First-principles data

Calculations on the (010) surface of In3P2Sb (space group Imm2) (12.9 Å film) with r²SCAN yield a surface energy γ of 0.70 J/m². Calculations on Ga<sub>7</sub>AsSb<sub>6</sub> (space group R3m, no. 160) with MACE-MPA-0 (machine-learned potential) yield a bulk modulus B<sub>0</sub> of 50 GPa. Calculations on In2AsSb (space group Pmn21) with PBE+D4 (remark: doubtful: it includes the strain energy of another functional's geometry) yield an E<sub>form</sub> of -0.10 eV/atom. Calculations on an As substitutional on Se (site 3 of 3) in ordered W<sub>0.5</sub>Mo<sub>0.5</sub>S<sub>0.5</sub>Se<sub>1.5</sub> (space group P3m1, no. 156) (under -2% of biaxial strain in the (0001) plane, 1 in 12) with PBE+D3(BJ) yield a unit-cell edge length a of 3.180 Å, a unit-cell edge length c of 12.51 Å, a mean distance between the dopant and its 3 nearest neighbours of 2.547 Å and a ΔV/V (per-atom volumes) of -1.306 %. Calculations on LaH<sub>2</sub>F (space group P6/mmm, no. 191) with SevenNet-l3i5 (machine-learned potential) yield a mean atomic volume of 16.7 Å^3/atom. Calculations on ordered PbS<sub>0.5</sub>Se<sub>0.5</sub> (space group R-3m, no. 166) with PBEsol yield a mean atomic volume of 27.0 Å^3/atom. Experimentally, AlN (P63mc) has a band gap of 6.2 eV (adamantine, 300 K). With HSEsol, we obtain for wurtzite AlN (space group P63mc) a calculated width of the largest electronic gap close to E<sub>F</sub> of 5.336 eV and a calculated gap between the highest occupied and lowest unoccupied levels of 5.336 eV. Calculations on GeSi<sub>2</sub>N<sub>4</sub> (space group I-42d, no. 122) with PBE (remark: doubtful: it includes the strain energy of another functional's geometry) yield an E<sub>form</sub> of -0.58 eV/atom. With r²SCAN, we obtain for ZrSc<sub>5</sub>VTe<sub>2</sub> (space group Amm2, no. 38) a Sc–neighbour distance averaged over the 2 closest atoms of 2.906 Å. With PBEsol, we obtain for a (110)-cut slab of Co (about 9 Å thick, with Ni for the outermost Co) a net magnetic moment μ of 1.39 Bohr magnetons per atom. With PBEsol, we obtain for the (11-20) surface of LiCrPBr (space group P3m1) (5.3 Å film) an ionization potential of 4.70 eV. With r²SCAN, we obtain for the SnSi<sub>5</sub> (11-20) surface (space group P3m1, no. 156) (8.0 Å film, hydrogen-capped) an EA of 3.42 eV.